DFT results

r²SCAN gives sodium lead sulfide (Na₄PbS₄) (P4̄2₁c, tetragonal) a net spin moment of 0.0 μB per atom.